Computed values

With mBEEF, we obtain for Sr3Pd3GaSn2 (space group Amm2) (remark: doubtful: it includes the strain energy of another functional's geometry) a mixing energy relative to SrPdGa and SrPdSn in the P-62m structure of 1.285 meV per atom.